DFT results

According to HSE, Al-site As in α-Al₂O₃ (charge +1, spin 1/2, about C3 symmetry, nucleus: Al with 6 O at 1.82 to 1.99 Å, 2.86 Å from the atom with the most spin, mean of 3 alike) (remark: this charge is never the stable one; the isotropic part lacks core polarization) has a ²⁷Al isotropic hyperfine coupling constant of -4.92 MHz and a ²⁷Al anisotropic hyperfine constant b (A∥ = a + 2b) of 0.41 MHz.
At the PBEsol on HSE06 geometries level, a N vacancy in AlN (charge -2, spin 1/2, about Cs symmetry, nucleus: Al with 3 N at 2.02 to 2.04 Å, with the most spin) (remark: the isotropic part lacks core polarization) shows a ²⁷Al isotropic hyperfine coupling constant of 7.74 MHz and a ²⁷Al anisotropic hyperfine constant b (A∥ = a + 2b) of -10.3 MHz.